## Hf3Ni2RhAl3 [No. 189]
r2SCAN results
shear modulus G: 63.8 GPa
Young's modulus: 169 GPa
Poisson's ratio (μ): 0.32
crystal density: 9.66 g/cm^3
incompressibility K: 160 GPa
universal anisotropy index A^U: 2.4

## SrRh2SiAs [I4mm]
r2SCAN results
shear modulus G: 55.5 GPa
Young's modulus: 135 GPa
Poisson's ratio (μ): 0.22
crystal density: 7.12 g/cm^3
incompressibility K: 70.7 GPa
universal anisotropy index A^U: 1.5

## MgAuO2 [No. 2]
r2SCAN results
shear modulus G: 50.3 GPa
Young's modulus: 134 GPa
Poisson's ratio (μ): 0.33
crystal density: 8.44 g/cm^3
incompressibility K: 128 GPa
universal anisotropy index A^U: 2.3

## Cr5Fe [No. 65]
r2SCAN results
shear modulus G: 116 GPa
Young's modulus: 263 GPa
Poisson's ratio (μ): 0.13
crystal density: 6.99 g/cm^3
incompressibility K: 118 GPa
universal anisotropy index A^U: 0.05

## NiCu2 [No. 164]
r2SCAN results
shear modulus G: 73.4 GPa
Young's modulus: 194 GPa
Poisson's ratio (μ): 0.32
crystal density: 9.31 g/cm^3
incompressibility K: 184 GPa
universal anisotropy index A^U: 1.5

## AuSb5 [No. 12]
r2SCAN+rVV10 results
shear modulus G: 26.9 GPa
Young's modulus: 71.2 GPa
Poisson's ratio (μ): 0.32
crystal density: 8.34 g/cm^3
incompressibility K: 66.5 GPa
universal anisotropy index A^U: 1.4

## KAlTe2 [No. 140]
r2SCAN+rVV10 results
shear modulus G: 16.0 GPa
Young's modulus: 39.2 GPa
Poisson's ratio (μ): 0.23
crystal density: 4.21 g/cm^3
incompressibility K: 23.2 GPa
universal anisotropy index A^U: 0.40

## RbCd(CO3)F [P-6m2]
r2SCAN results
shear modulus G: 24.8 GPa
Young's modulus: 66.3 GPa
Poisson's ratio (μ): 0.33
crystal density: 4.50 g/cm^3
incompressibility K: 66.9 GPa
universal anisotropy index A^U: 0.32

## Ti4VSi3 [No. 140]
r2SCAN results
shear modulus G: 94.0 GPa
Young's modulus: 236 GPa
Poisson's ratio (μ): 0.26
crystal density: 4.63 g/cm^3
incompressibility K: 162 GPa
universal anisotropy index A^U: 0.47

## MnRhAs2 [No. 26]
r2SCAN results
shear modulus G: 56.3 GPa
Young's modulus: 140 GPa
Poisson's ratio (μ): 0.25
crystal density: 8.03 g/cm^3
incompressibility K: 92.0 GPa
universal anisotropy index A^U: 0.55

## YScNi10 [No. 47]
r2SCAN results
shear modulus G: 81.7 GPa
Young's modulus: 211 GPa
Poisson's ratio (μ): 0.29
crystal density: 7.75 g/cm^3
incompressibility K: 170 GPa
universal anisotropy index A^U: 0.12

## IrInSn [No. 216]
r2SCAN results
shear modulus G: 37.6 GPa
Young's modulus: 103 GPa
Poisson's ratio (μ): 0.36
crystal density: 11.1 g/cm^3
incompressibility K: 126 GPa
universal anisotropy index A^U: 0.01

## CaAuSb [P63mc]
r2SCAN results
shear modulus G: 28.8 GPa
Young's modulus: 72.4 GPa
Poisson's ratio (μ): 0.26
crystal density: 7.90 g/cm^3
incompressibility K: 37.3 GPa
universal anisotropy index A^U: 1.3

## MgVBO4 [No. 63]
r2SCAN+U results
shear modulus G: 86.8 GPa
Young's modulus: 229 GPa
Poisson's ratio (μ): 0.32
crystal density: 3.98 g/cm^3
incompressibility K: 208 GPa
universal anisotropy index A^U: 1.9

## TaRh5Zn4 [No. 123]
r2SCAN results
shear modulus G: 73.2 GPa
Young's modulus: 195 GPa
Poisson's ratio (μ): 0.33
crystal density: 11.4 g/cm^3
incompressibility K: 194 GPa
universal anisotropy index A^U: 0.85

## FeRh2Zn [P4/mmm]
r2SCAN results
shear modulus G: 96.1 GPa
Young's modulus: 250 GPa
Poisson's ratio (μ): 0.30
crystal density: 10.2 g/cm^3
incompressibility K: 208 GPa
universal anisotropy index A^U: 0.36

## Mn5Co8Ga3 [No. 166]
r2SCAN results
shear modulus G: 104 GPa
Young's modulus: 259 GPa
Poisson's ratio (μ): 0.25
crystal density: 8.47 g/cm^3
incompressibility K: 174 GPa
universal anisotropy index A^U: 1.1

## Zr2Zn [I4/mcm]
r2SCAN results
shear modulus G: 31.0 GPa
Young's modulus: 84.7 GPa
Poisson's ratio (μ): 0.37
crystal density: 6.87 g/cm^3
incompressibility K: 105 GPa
universal anisotropy index A^U: 2.6

## C4H10DyN3O12 [No. 2]
r2SCAN+rVV10 results
shear modulus G: 10.2 GPa
Young's modulus: 27.0 GPa
Poisson's ratio (μ): 0.32
crystal density: 2.68 g/cm^3
incompressibility K: 22.3 GPa
universal anisotropy index A^U: 1.1

## Ho6Co2Al [No. 71]
r2SCAN results
shear modulus G: 31.7 GPa
Young's modulus: 80.1 GPa
Poisson's ratio (μ): 0.26
crystal density: 8.81 g/cm^3
incompressibility K: 56.3 GPa
universal anisotropy index A^U: 0.04

## Mg15V [No. 187]
r2SCAN results
shear modulus G: 27.5 GPa
Young's modulus: 67.8 GPa
Poisson's ratio (μ): 0.23
crystal density: 1.96 g/cm^3
incompressibility K: 42.3 GPa
universal anisotropy index A^U: 0.08

## CaAgGa [No. 44]
r2SCAN results
shear modulus G: 28.5 GPa
Young's modulus: 73.7 GPa
Poisson's ratio (μ): 0.29
crystal density: 5.52 g/cm^3
incompressibility K: 58.4 GPa
universal anisotropy index A^U: 0.42

## HfCuAu [No. 123]
r2SCAN results
shear modulus G: 39.2 GPa
Young's modulus: 109 GPa
Poisson's ratio (μ): 0.39
crystal density: 14.6 g/cm^3
incompressibility K: 159 GPa
universal anisotropy index A^U: 12

## ZrBr2 [No. 2]
r2SCAN+rVV10 results
shear modulus G: 20.0 GPa
Young's modulus: 48.2 GPa
Poisson's ratio (μ): 0.20
crystal density: 5.04 g/cm^3
incompressibility K: 26.5 GPa
universal anisotropy index A^U: 0.29
experimental value: ZrBr2 (phase not stated): density = 5 g/cm³